Computed values

Heusler Rh2CuSn (space group Fm-3m) was studied in GGA-PBEsol, where its electron-phonon coupling constant λ equals 0.100 and its electrons' mean free path at 300 K equals 32.71 nm. HfTaTiSi6 (space group P2, no. 3) was studied in r²SCAN, where its electron-phonon coupling constant λ equals 0.268 and its electrons' mean free path at 300 K equals 14.67 nm. NiAuIn (space group Imma, no. 74) was studied in GGA-PBEsol, where its electron-phonon coupling constant λ equals 0.293 and its electrons' mean free path at 300 K equals 7.216 nm. Within r²SCAN, Pt6Ag2B (space group Fm-3m, no. 225) is found to have an electron-phonon coupling constant λ of 0.514 and an electrons' mean free path at 300 K of 7.084 nm. La2AlSi2 (space group Immm, no. 71) (at the lattice parameters of La2InSi2) was studied in GGA-PBEsol, where its electron-phonon coupling constant λ equals 0.950 and its electrons' mean free path at 300 K equals 3.128 nm. Ta2ZrC3 (space group Immm, no. 71) was studied in GGA-PBEsol, where its electron-phonon coupling constant λ equals 0.592 and its electrons' mean free path at 300 K equals 5.956 nm. TaV3CN (space group Cm, no. 8) was studied in r²SCAN (remark: doubtful: the cells may differ in a second way, such as a distortion that only some of them made, so their differences needn't come from the stated change), where its electron-phonon coupling constant λ equals 0.413 and its electrons' mean free path at 300 K equals 5.262 nm. BaZnAuGa2 (space group Imm2, no. 44) (at the lattice parameters of BaMgAuGa2) was studied in GGA-PBEsol, where its electron-phonon coupling constant λ equals 0.690 and its electrons' mean free path at 300 K equals 4.614 nm. TaOs3 (space group Pm-3m) was studied in r²SCAN, where its electron-phonon coupling constant λ equals 0.886 and its electrons' mean free path at 300 K equals 3.784 nm. RhZn (space group Pm-3m) (on the lattice of RhAl) was studied in r²SCAN, where its electron-phonon coupling constant λ equals 0.203 and its electrons' mean free path at 300 K equals 18.17 nm. Within r²SCAN, NbHfTaC3 (space group Imm2) (on the lattice of VHfTaC3) is found to have an electron-phonon coupling constant λ of 0.580 and an electrons' mean free path at 300 K of 6.489 nm. Sr2ZnAl6 (space group C2/m) (on the lattice of Ca2ZnAl6) was studied in GGA-PBEsol, where its electron-phonon coupling constant λ equals 0.325 and its electrons' mean free path at 300 K equals 10.18 nm.